When ZrCl4 (space group #121) is calculated with SevenNet-l3i5+D3(BJ) (machine-learned potential) (remark: without LO-TO splitting), the ω_max(Γ) is 395 cm⁻¹.
We ran rVV10 on Lu2PbI2 (space group R-3m) and found that its C33 is 36.36 GPa, its C44 is 11.67 GPa and its ν (Hill average) is 0.269.
When In3AlSb4 (space group I-42m) is calculated with GGA-PBEsol, the cell volume per atom is 33.2 Å^3/atom.
When RbCrF6 (space group #148) (-3.6% biaxial strain in (0001), no Poisson relaxation) is calculated with HSEsol, the max. atomic spin moment m_s is 0.885 μB, the energy difference ΔE with respect to the unstrained lattice is 4.456 meV/atom and the average in-plane stress (σ_xx + σ_yy)/2 (tensile > 0) is -1.453 GPa.
When Mg2Sn2P3As (space group #5) is calculated with mBJ, the m_e* is 0.20 mₑ.
We ran HSE12 on PbFeO3 (space group #221) and found that its lowest zone-centre optic mode frequency (negative when imaginary) is 30.85 cm⁻¹.
We ran r²SCAN on Cs2Ac2SeS3 (space group #6) and found that its lattice parameter a is 7.821 angstrom, its lattice parameter b is 4.516 angstrom, its cell length c is 8.607 angstrom, its density is 5.130 g cm⁻³, its average nearest-neighbor distance is 3.176 angstrom and its cell angle beta (conventional cell) is 107.7 degrees.
When Ca2Pd3Au (space group #166) is calculated with r²SCAN, the density of states within about 0.2 eV of the Fermi energy is 0.400 states/eV per atom, the polarization-averaged intraband plasma energy is 4.258 eV, the basal-plane Drude plasma energy ħω_p is 3.890 eV, the bare c-axis plasma frequency ω_p,c is 4.912 eV, the direction-averaged ρλ is 17.42 10⁻¹⁶ Ω m² and the basal-plane ρλ is 20.11 10⁻¹⁶ Ω m².